Calculated properties

Compound; Space group; Case; Theory; Remark; Result
Pt6Al3Ge2Si; P21; (100) surface; DFT-r2SCAN; -; γ_surf 1.4 J/m^2
orthorhombic Mn2B; Fddd; (010) surface; DFT-r2SCAN; -; γ_surf 2.6 J/m^2
GaTa2C MAX phase; P63/mmc, no. 194; -; DFT-r2SCAN; -; "modulus of rigidity 121 GPa; Young's modulus 306 GPa"
AlGa2Ge3As3O18 (10-10); P321, no. 150; -; band alignment in G0W0 (on r2SCAN's bands); -; "ionization energy (G0W0) 9.79 eV; depth of the G0W0 conduction band minimum below the vacuum level at the most stable surface 6.49 eV"
Mo3CaSe4; P-1, no. 2; -; DFT-r2SCAN; -; net magnetic moment μ 0.0 μB/atom
Au4Ti5C4 (0001); R-3m, no. 166; slab: large; DFT-r2SCAN; -; E_ads(F) from r2SCAN 0.75 eV
PdRb2Te2 (130); Immm, no. 71; -; r2SCAN+rVV10; -; γ_surf 0.4 J/m^2
LuAl3S6; R3m; -; HSE06+D3; -; ΔE_f -1.4 eV atom⁻¹
Pb2Cu5Hf8; P42/mnm, no. 136; -; DFT-r2SCAN; the magnetic order is undecided; "largest site-resolved magnetic moment 0.07 μB; volume magnetization μ_0M 0.04 T; magnitude of the spin polarisation of the Fermi-level density of states 4 %; magnetic energy difference ΔE = E_other − E_FM (lowest-energy other order) 0.0 meV per magnetic atom"
PtRe3Ti5 (11-20); P3m1, no. 156; -; DFT-r2SCAN; -; molecular CH4 adsorption energy (DFT, r2SCAN) -0.16 eV
Sn2AlCuP4; I-4, no. 82; -; r2SCAN+rVV10; -; volume 22 Å3/atom
ZnAlSbTe; R3m; -; r2SCAN+rVV10; -; ΔE_f -0.4 eV atom⁻¹